Calculations on monoclinic VTe₂ (space group C2/m, no. 12) with HSE03 yield a magnetization M of 0.57 μB per atom. Calculations on a ruthenium-on-rhodium substitution in Ti₂Rh (space group I4/mmm, no. 139) (1 out of 9) with PET-OMat-S (machine-learned potential) yield a substitutional energy of 0.23 eV. Calculations on a neutral selenium self-interstitial in Sc₄As₃Se (space group Pm-3m, no. 221) (32-atom host supercell) with BEEF-vdW yield an electronic DOS in a window of about ±0.4 eV centered on the Fermi energy of 0.239 states/eV per atom. Calculations on Ra substituting for Rb in CsRbAgSb (space group P21/m) (1 in 8) with DFT-HSE06 yield a computed largest eigenvalue gap in the neighborhood of the Fermi level of 1.519 eV and a computed HOMO-LUMO gap of 0.000 eV. With N12, we obtain for Ir₁₂Ni₃Ru (space group Immm, no. 71) an electronic DOS in a window of about ±0.4 eV centered on the Fermi energy of 1.196 states/eV per atom. Calculations on the (100) surface plane of Fe₂Al (space group I4/mmm, no. 139) (slab thickness = 7.2 Å) with r²SCAN+rVV10 yield a magnetization M of 1.73 μB per atom. With mBEEF, we obtain for Zr₅In (space group P-62m, no. 189) an electronic DOS in a window of about ±0.4 eV centered on the Fermi energy of 0.962 states/eV per atom. Calculations on Ni₈PdAuSn₂ (space group P-1, no. 2) with PET-OMat-S (machine-learned potential) yield a Voigt–Reuss–Hill shear modulus of 52.25 GPa, a VRH Young's modulus of 141.8 GPa, a Γ-point frequency of the computational cell's topmost phonon branch of 243.7 1/cm, a mixing enthalpy with respect to C2/m Ni₄AuSn and C2/m Ni₄PdSn of 1.048 meV per atom, a Poisson's ratio (Hill) of 0.357 and a polycrystalline P-wave velocity of 4.707 km s⁻¹. With DFT-r2SCAN, we obtain for PdNi₂AuIn₆ (space group Pm, no. 6) an electronic DOS in a window of about ±0.4 eV centered on the Fermi energy of 0.258 states/eV per atom. Calculations on the (010) surface plane of VTaO₄ (space group P2₁/c, no. 14) (slab thickness = 9.4 Å) with DFT-HSE06 yield a magnetization M of 0.33 μB per atom. With DFT-r2SCAN, we obtain for an iron-on-platinum substitution (next to 12 Cu) in Pt₃AgCu₈ (space group Pmmm, no. 47) (1 out of 12) a cell length a of 3.624 Å, a b-axis length of 3.778 Å, a unit-cell parameter c of 11.32 Å, an average distance from the dopant site to its 12 nearest neighbors of 2.583 Å and a volumetric strain based on volume per atom of -0.359 %. With rev-vdW-DF2, we obtain for the (110) surface plane of MgSc₂Hf (space group P4/mmm, no. 123) (slab thickness = 11.3 Å) an electronic DOS in a window of about ±0.2 eV centered on the Fermi energy of 1.484 states/eV per atom. Calculations on Cd2SiGeP2As2 (space group P1) with DFT-HSE06 yield an atomic volume of 23.2 A^3/atom. With MS-PBEl, we obtain for La₄Ir₃Cu (space group Pmm2, no. 25) an electronic DOS in a window of about ±0.4 eV centered on the Fermi energy of 0.557 states/eV per atom. Calculations on the (100) surface of ScV2 (space group I4/mmm) (7.9 Å film) with DFT-r2SCAN yield a mean nearest-neighbor separation of 2.563 Å, a film thickness (nucleus to nucleus) of 6.426 Å and a separation of the closest pair of atoms of 2.360 Å. With r²SCAN+rVV10, we obtain for the (110) surface of Mg2Rh (space group I4/mmm) (4.5 Å film) an electronic DOS in a window of about ±0.2 eV centered on the Fermi energy of 0.679 states/eV per atom. With DFT-HSE06, we obtain for the (11-20) surface plane of KBS₂ (space group R-3c, no. 167) (slab thickness = 7.8 Å) a computed smallest valence-to-conduction band gap at the same k-point of 3.924 eV. With DFT-r2SCAN, we obtain for a neutral barium vacancy in Ba₂CdSb₂ (space group Ibam, no. 72) (30-atom host supercell) a mean outward displacement of first-shell atoms from the defect site of -0.081 Å and a largest displacement magnitude among host-lattice atoms of 0.980 Å. With DFT-HSE06, we obtain for a neutral carbon interstitial in Y₄SnBi₂ (space group I-42d, no. 122) (28-atom host supercell) an electronic DOS in a window of about ±0.4 eV centered on the Fermi energy of 0.641 states/eV per atom. Calculations on an antimony-on-tin substitution (next to 1 Ge and 3 Si) in SnGe₃Si₃ (space group R3m, no. 160) (with 16.7% antimony) with DFT-PBEsol yield a cell length a of 4.030 Å, a unit-cell parameter c of 68.95 Å, an average distance from the dopant site to its 4 nearest neighbors of 2.585 Å and a volumetric strain based on volume per atom of 0.260 %. With HSE12s, we obtain for SrCaSn (space group P31m, no. 157) a computed largest eigenvalue gap in the neighborhood of the Fermi level of 0.263 eV and a computed HOMO-LUMO gap of 0.263 eV. With MACE-MPA-0 (machine-learned potential), we obtain for Cs₃TlCd₂Ti₂O₈ (space group P-4, no. 81) an atomic volume of 20.8 A^3/atom. Calculations on the (100) surface plane of TiCu₈ (space group I4/mmm, no. 139) (slab thickness = 7.7 Å) with PBEsol+DMFT yield a largest local d moment surviving at long times in the paramagnet of 0.369 μB, a largest instantaneous d-shell moment m_inst of 1.698 μB and a quasiparticle mass enhancement of 1.128. With N12-SX, we obtain for the (11-20) surface plane of K₄CdBi₂ (space group R-3m, no. 166) (slab thickness = 6.1 Å) a computed smallest valence-to-conduction band gap at the same k-point of 1.050 eV. Calculations on Zn₆Se₅Te (space group Cm, no. 8) with DD-RSH-CAM yield a computed largest eigenvalue gap in the neighborhood of the Fermi level of 2.534 eV and a computed HOMO-LUMO gap of 2.534 eV. With DFT (LDA), we obtain for the (11-20) surface plane of CaLaPTe (space group R3m, no. 160) (slab thickness = 10.8 Å) a computed smallest valence-to-conduction band gap at the same k-point of 0.554 eV. With MS-B86bl, we obtain for the (0001) surface plane of Sc₄Co₂Au (space group R-3m, no. 166) (slab thickness = 7.1 Å) an electronic DOS in a window of about ±0.2 eV centered on the Fermi energy of 0.801 states/eV per atom. With r²SCAN+SOC, we obtain for Rh₄Cu (space group I4/m, no. 87) an electronic DOS in a window of about ±0.2 eV centered on the Fermi energy of 1.126 states/eV per atom. Calculations on CaNiAgGe (space group P4/nmm, no. 129) with DFT-PBEsol yield an atomic volume of 19.1 A^3/atom. With DFT-r2SCAN, we obtain for a neutral indium-on-antimony antisite defect (next to 1 Al and 3 Ga) in In₂Ga₄AlSb₇ (space group Imm2, no. 44) (28-atom host supercell) (remark: doubtful) a total magnetization of the cell of 0.222 μB and a max. atomic spin moment ms of 0.032 μB. Calculations on a neutral hydrogen interstitial in K₂NaCdF₆ (space group I4/m, no. 87) (30-atom host supercell) with OFR2 (remark: doubtful: the average over energy may be far from the value at the Fermi level itself, and can even change the other way) yield an electronic DOS in a window of about ±0.4 eV centered on the Fermi energy of 0.435 states/eV per atom. Calculations on BiGaTeO₆ (space group P312, no. 149) with SevenNet-l3i5 (machine-learned potential) yield a second-order elastic constant C44 of 62.18 GPa, a Poisson's ratio (Hill) of 0.306, a polycrystalline P-wave velocity of 5.383 km s⁻¹, a polycrystalline transverse sound velocity of 2.848 km s⁻¹ and a ΘD (elastic) of 400.3 K.